Simulation summary

- amorphous In-Ga-Zn oxide (In:Ga:Zn = 3:1:1), Zn atom (bonded to 4 O; 3.49 Å from the defect) at interstitial H (charge -1; as H on metal; nearest metals Zn at 1.6 Å, In at 1.9 Å, In at 2.3 Å, Zn at 3.0 Å and Zn at 3.5 Å): HSE06 on r²SCAN geometries (remark: such values missed their lab check; a learned potential made the glass; usually not the lowest form at this charge) quadrupole coupling C_Q of ⁶⁷Zn -16.6 MHz
- InAl3P4 (No. 215), Mn incorporated on the In sublattice (MnIn), atomically ordered alloy, growth limit most favourable to defect formation, manganese and indium chemical potentials of -0.71 and -0.25 eV, respectively, measured from the elements: r²SCAN with HSE06 band edges (remark: the defect may not keep this charge in a larger cell; not checked against measurements) formation energy with Fermi level at valence band top (charge -2) 5.15 eV
- Zr(NMe2)4 adsorbed on fluorinated bixbyite Y2O3(111), with 3.1 bridging F per nm², molecular adsorbate, areal density 0.52 nm⁻²: HSE06-D3//r²SCAN+rVV10 (remark: not checked against measurements) adsorption energy (negative if bound) -2.94 eV
- Ir(111), with a quarter layer of O in fcc hollows (2×2), C atom (in C4H11NSi; bonded to 3 H and C; one of 2 alike) of reacted SiH3(NEt2) (split into C4H11NSi (on Ir and O), OH (with O from the slab, with no bond to the surface) and H (on Ir)), coverage 0.98 per nm²: r²SCAN ΔSCF on r²SCAN+rVV10 geometries (remark: not checked against measurements; other products may be lower) initial-state part of the C 1s shift (relative to C bonded to 3 H and C in gaseous SiH3(NEt2), after adding the adsorbate-free surface's work function) 1.29 eV
- reaction Ru(cymene)(tmm)* → Ru(cymene)* + tmm* on Ru(0001) precovered with 5.0 H per nm², 1.59 nm² cell, cymene: p-cymene, tmm: trimethylenemethane: r²SCAN+rVV10//rev-vdW-DF2 (remark: the same calculation in rev-vdW-DF2 missed its lab check on clean surfaces' barriers; the search may have missed a lower arrangement of the layer; the clean surface's value is doubtful; DFT didn't follow the whole path; it binds differently on the clean surface) energy of the transition state less that on the clean surface, both relative to the gas -0.15 eV
- the reaction Mo(acac)2* → Mo(CH3C(O)CHC(CH2)O)(acac)* + H* on Mo(111), acac: acetylacetonate: harmonic transition-state theory on r²SCAN+rVV10//rev-vdW-DF2 (remark: the same calculation in rev-vdW-DF2 missed its lab check on barriers) log10 of the forward rate constant in s⁻¹ (200 °C) 6.3, log10 of the forward rate constant in s⁻¹ (300 °C) 7.5, log10 of the forward rate constant in s⁻¹ (400 °C) 8.4, log10 of the backward rate constant in s⁻¹ (300 °C, per site at unit coverages) 2.8
- NO adsorbed on amorphous HfO2 with 6.7 F per nm², coverage 0.84 per nm², intact: r²SCAN+rVV10 (remark: not checked against measurements; one small patch, and a learned potential made the glass; the surface is metastable, as it has a lower form) adsorption energy (negative if bound) -0.56 eV
- NbC (Fm-3m), Ge migration by the vacancy mechanism, on Nb's site, paired with a vacancy of Nb: RPBE on r²SCAN geometries (remark: the same calculation in r2SCAN missed its lab check; the ideal crystal is unstable in this method) activation energy of diffusion at a fixed vacancy concentration 4.05 eV
- gas-phase ion-pair formation e⁻ + AsH(OiPr)2 → As(OiPr)2⁺ + H⁻ + e⁻: r²SCAN-D4//ωB97X-D3(BJ) (remark: not checked against measurements) thermochemical threshold energy at 0 K 8.68 eV
- gas-phase oxidative addition Ru(cod)(CO)2 + SiH2Cl2 → RuH(SiHCl2)(cod)(CO)2, cod: 1,5-cyclooctadiene: ωB97X-D3(BJ) Si-H distance (broken bond, in the product) 2.51 Å, Si-H Mayer bond order (broken bond, in the product) 0.06, Ru-Si distance (new bond in the product) 2.34 Å, Ru-Si Mayer bond order (new bond in the product) 0.88, Ru-H distance (new bond in the product) 1.62 Å, Ru-H Mayer bond order (new bond in the product) 0.75
- θ-alumina, pair made of a missing Al atom and N incorporated on the O sublattice (VAl–NO), charge 0, spin 1, on the Al site with 4 O at a mean 1.77 Å and the O site with 3 Al at a mean 1.83 Å, about Cs symmetry, nucleus: O with 4 Al at 1.79 to 2.02 Å, 3.2 Å from the atom with the most spin: r²SCAN on HSE06 geometries (remark: in a test radical the isotropic part was over 25% off the all-electron value) isotropic ¹⁷O hyperfine coupling a -6.77 MHz, axial ¹⁷O hyperfine coupling b (A∥ = a + 2b) -1.19 MHz
- AlN(10-10) with one OH on each surface Al atom and one H on each surface N atom, surface O atom (bonded to H and Al, and to Hf of the adsorbate; donating an H bond to O; 0.1 Å above the adsorbate-free surface's top heavy atom) beside intact adsorbed Hf(NMe2)4, adsorption density 1.08 nm⁻²: HSE06 ΔSCF on r²SCAN+rVV10 geometries (remark: its lab check passed, but had no case like this; the surface is metastable, as it has a lower form; at best metastable, as a reacted form is lower) core-level O 1s binding energy (from the vacuum level of the adsorbate-free surface, calibrated to one measured line) 536.31 eV
- Ga-Zn-O in the amorphous phase (Ga:Zn at. ratio 1:2), Ga atom (bonded to 5 O; 3.85 Å from the defect) at an O vacancy (charge 0; the missing O was bonded to 2 Ga and 1 Zn; nearest metals Zn at 1.5 Å, Ga at 1.9 Å, Ga at 2.4 Å, Zn at 3.2 Å and Zn at 3.4 Å): r2SCAN meta-GGA (remark: such values missed their lab check; a learned potential made the glass) quadrupole coupling C_Q of ⁷¹Ga -15.4 MHz, field-gradient asymmetry η 0.87
- amorphous Ga-Zn oxide (Ga:Zn = 1:5), O atom (bonded to 2 Ga and 1 Zn; 3.86 Å from the defect) at interstitial H (charge -1; as a hydroxyl; nearest metals Zn at 2.5 Å, Zn at 2.5 Å, Zn at 3.3 Å, Zn at 3.4 Å and Zn at 3.6 Å): r2SCAN meta-GGA (remark: such values missed their lab check; a learned potential made the glass; it may ionize in a larger cell; metals trap two of the electrons, and in HSE06 such forms are almost never as stable as charge +1) quadrupole coupling C_Q of ¹⁷O 4.31 MHz, field-gradient asymmetry η 0.88
- gaseous Ru(OH)4, name: tetrahydroxoruthenium: G0W0@ωB97X-D3(BJ)//ωB97X-D3(BJ) (remark: not checked against measurements) binding energy of occupied level 1 (counted from the highest, with levels of like energy grouped) 9.3 eV, binding energy of occupied level 2 (counted from the highest, with levels of like energy grouped) 9.7 eV, binding energy of occupied level 3 (counted from the highest, with levels of like energy grouped) 11.4 eV, binding energy of occupied level 4 (counted from the highest, with levels of like energy grouped) 11.9 eV, binding energy of occupied level 5 (counted from the highest, with levels of like energy grouped) 12.7 eV, binding energy of occupied level 6 (counted from the highest, with levels of like energy grouped) 13.5 eV
- gaseous AlH2(NiPr2), name: (diisopropylamido)dihydridoaluminium: binary-encounter-Bethe (BEB) theory on G0W0 levels//ωB97X-D3(BJ) (remark: not checked against measurements) electron-impact ionization rate coefficient (Maxwellian electrons, kT = 2 eV) 6e-16 m³/s, electron-impact ionization rate coefficient (Maxwellian electrons, kT = 3 eV) 4.8e-15 m³/s, electron-impact ionization rate coefficient (Maxwellian electrons, kT = 5 eV) 3.2e-14 m³/s, electron-impact ionization rate coefficient (Maxwellian electrons, kT = 10 eV) 1.7e-13 m³/s
- SiH2Cl2* dissociating into SiH2Cl* and Cl* on Ru/Si-terminated RuSi (CsCl type) (110) precovered with 16.5 Ru per square nanometre, supercell area of 0.97 nm²: harmonic transition-state theory on RPBE//rev-vdW-DF2 (remark: the surface itself rearranges; the program warned about an electronic state; a lower path, on which other bonds change too, may exist; the path may rise further; only an estimate, as no saddle converged) log10 of the reaction probability per collision from the gas (300 °C) -5.9
- Cp adsorbed on Al-terminated NiAl(100): rev-vdW-DF2 (remark: this method missed its lab check) formation energy (against CH4(g) and H2(g)) 3.73 eV
- otherwise H-saturated Ge(110), reaction C2H2(g) → C2H2* (addition to dangling bonds; one C atom bonds to each site) at two top atoms that face each other across a trough (bare Ge and bare Ge), 1.36 nm² supercell: r²SCAN+rVV10 (remark: not checked against measurements) adsorption energy before reaction (negative if bound) -0.58 eV, reaction energy (from the separated reactants to the product) -2.73 eV
- 4H-silicon carbide (No. 186), pair made of a missing C atom and Al incorporated on the Si sublattice (VC–AlSi), minimum-energy configuration at every charge state: DD-r²SCAN (remark: not checked against measurements) lowest principal value of the elastic dipole (positive if it expands the crystal) (charge +1, Fermi level at the valence band top) -0.9 eV, middle principal value of the elastic dipole (positive if it expands the crystal) (charge +1, Fermi level at the valence band top) 5.0 eV, highest principal value of the elastic dipole (positive if it expands the crystal) (charge +1, Fermi level at the valence band top) 5.0 eV
- Ga-Zn-O in the amorphous phase (Ga:Zn at. ratio 1:1), O atom (neighbours Ga at 1.85 Å (which has 3 O), Ga at 1.87 Å (4 O), Zn at 1.94 Å (4 O); 2.4 Å from the defect) at an O vacancy with one H 3.2 Å away (charge 0; as H on metal; the missing O was bonded to 2 Ga and 1 Zn; the metals nearest to the vacant site are Ga at 1.6 Å, Zn at 1.7 Å, Zn at 2.6 Å, Ga at 3.1 Å and Ga at 3.2 Å): r2SCAN meta-GGA (remark: a learned potential made the glass; this form is never the stable one in HSE06) net s spin on the atom (in its PAW sphere) 0.002 electrons, net p spin on the atom (in its PAW sphere) 0.038 electrons
- the reaction MoI* → Mo* + I* on Mo/Si-terminated tetragonal MoSi2(110): RPBE//rev-vdW-DF2 activation barrier from the adsorbed reactant 0.70 eV
- aqueous oxidation of the Si-Ge bond of Si(OH)-Ge at a corner of a ten-atom cage cut from silicon and capped with H, as on a (111) face, with Si elsewhere (a cluster model of SiGe) by H2O2, reactants plus 3 explicit H2O, etchant conc. 1 M, multistep oxidative route: r²SCAN-D4/SMD//B3LYP-D4 (remark: this method missed its lab check) Gibbs energy of the reactant complex relative to the separated reactants (25 °C) 16.3 kJ/mol, Gibbs energy of the first intermediate relative to the separated reactants (adduct, 25 °C) 60.6 kJ/mol, Gibbs energy of the second transition state relative to the separated reactants (H transfer, 25 °C) 61.8 kJ/mol, Gibbs energy of the second intermediate relative to the separated reactants (adduct, 25 °C) 60.2 kJ/mol, Gibbs energy of the third transition state relative to the separated reactants (Ge-O forms, Si-Ge breaks, O-O breaks and 3 H transfers, 25 °C) 52.1 kJ/mol, Gibbs energy of the product complex relative to the separated reactants (25 °C) -409.4 kJ/mol
- amorphous indium gallium zinc oxide with an atomic ratio of In:Ga:Zn = 4:1:1, In atom (neighbours O at 2.09, 2.10, 2.20 and 2.25 Å; H at 1.75 Å; nearest metal In at 3.18 Å; 1.75 Å from the defect) at an O vacancy holding one H (charge -1; as H on metal; the missing O was bonded to 4 In; nearest metals In at 1.6 Å, In at 2.0 Å, In at 2.3 Å, In at 2.7 Å and In at 3.8 Å): r²SCAN ΔSCF (remark: not checked against measurements; a learned potential made the glass; it may ionize in a larger cell; metals trap two of the electrons, and in HSE06 such forms are almost never as stable as charge +1; without the cell's charged background, about 0.2 eV higher per unit of positive charge) core-level In 3d binding-energy shift (relative to its element's mean in the defect-free film) -0.02 eV
- aqueous-phase reaction of OH⁻ with Si(SiH3)F2-SiH3 (Si cluster model) that breaks the Si-Si bond, extra explicit waters: 4, etchant: 1 M, mechanism: associative: DLPNO-CCSD(T)/CBS//B3LYP-D4 plus ωB97M-V/SMD solvation (remark: this method missed its lab check) Gibbs energy of the reactant complex relative to the separated reactants (25 °C) 27.7 kJ/mol, Gibbs energy of the first transition state relative to the separated reactants (Si-O forms and 2 H transfers, 25 °C) 31.9 kJ/mol, Gibbs energy of the intermediate relative to the separated reactants (adduct, 25 °C) -46.0 kJ/mol, Gibbs energy of the second transition state relative to the separated reactants (Si-Si breaks and H transfer, 25 °C) -6.6 kJ/mol, Gibbs energy of the product complex relative to the separated reactants (25 °C) -165.3 kJ/mol
- reaction Al(CH3CH(CH2)CH3)2(acac)* → Al(CH3CH(CH2)CH3)2* + acac* on Al/Cu-terminated θ-CuAl2(101), acac: acetylacetonate: RPBE//rev-vdW-DF2 (remark: the reactant is unbound in this method, so this means little; the top lies below the separated reactants or products) activation barrier from the adsorbed reactant -0.09 eV
- amorphous indium gallium zinc oxide with an atomic ratio of In:Ga:Zn = 2:3:1, O atom (neighbours Ga at 1.94 Å (which has 4 O), Ga at 2.00 Å (4 O), In at 2.16 Å (6 O), In at 2.52 Å (6 O); 1.98 Å from the defect) at an O vacancy (charge 0; the missing O was bonded to 1 In and 2 Ga; nearest metals In at 1.6 Å, Ga at 1.8 Å, Ga at 2.1 Å, In at 2.9 Å and In at 3.6 Å): r²SCAN with a full core hole (remark: such values missed their lab check; a learned potential made the glass) shift of the onset of the O K-edge absorption (relative to the same atom without the defect) 0.05 eV, shift of the centroid of the O K-edge absorption (relative to the same atom without the defect) 0.09 eV
- HfO2/SiO2 on Si0.75Ge0.25(001) strained to Si, Si atom (bonded to 3 Si at 2.36 Å and 1 Ge at 2.44 Å; 3.8 Å from the defect's centre; 7.4 Å into the Si0.75Ge0.25 from the Si0.75Ge0.25/SiO2 interface at the channel's upper face) at a Si vacancy (charge -2; 7.3 Å into the Si0.75Ge0.25 from the Si0.75Ge0.25/SiO2 interface at the channel's upper face) in a stack: HSE06 ΔSCF (remark: atoms' shifts narrowly missed their lab check; one small model of the interface; the alloy is an ordered stand-in; an unsure alignment; the frozen core made Si's shifts 12% too large in test molecules) core-level Si 2p binding-energy shift (relative to the same atom without the defect) -0.82 eV
- InAs (110) surface, no adsorbates, etch step COF2(g) → COF (on 1 As) + F (on 1 In) (COF2 breaking its C-F bond), 1.57 nm² supercell: HSE06-D3(BJ)//r²SCAN+rVV10 (remark: not checked against measurements) adsorption energy before reaction (negative if bound) -0.44 eV, reaction energy (from the separated reactants to the product) -0.86 eV
- rutile titanium dioxide (No. 136), pair made of Mg incorporated on the Ti sublattice and Al incorporated on the Ti sublattice (MgTi–AlTi), charge 0, spin 1/2, about C1 symmetry, nucleus: O with 1 O at 1.33 Å, 1 Al at 1.94 Å, 1 Mg at 2.29 Å and 1 Ti at 2.63 Å, 1.33 Å from the atom with the most spin: HSE06 hybrid DFT (remark: a lower, rearranged state exists) isotropic ¹⁷O hyperfine coupling a -40.4 MHz, axial ¹⁷O hyperfine coupling b (A∥ = a + 2b) -78.0 MHz, net spin on the atom (in its Voronoi cell) 0.431 electrons, net s spin on the atom (in its PAW sphere) 0.008 electrons, net p spin on the atom (in its PAW sphere) 0.362 electrons
- a layer of atomic F on the Al/Co-terminated CoAl(110) surface, 10.3 F atoms/nm²: BEEF-vdW on rescaled rev-vdW-DF2 geometries (remark: the same calculation in rev-vdW-DF2 missed its lab check on pure metals; magnetic, but relaxed without spin; metastable, as a structure with another adatom moved lies lower) mean adsorption energy per F atom (F taken from gaseous HF minus ½ H2, negative if exothermic) -0.98 eV
- bimolecular gas-phase exchange RuOF4 + AlI3 → RuOF3I + AlFI2: ωB97X-D3(BJ) Ru-F distance (reacting bond in the first reactant) 1.83 Å, Ru-F Mayer bond order (reacting bond in the first reactant) 0.83, Hirshfeld charge on the Ru in the first reactant 1.00 e, Al-I distance (reacting bond in the second reactant) 2.43 Å, Al-I Mayer bond order (reacting bond in the second reactant) 1.29, Hirshfeld charge on the Al in the second reactant 0.35 e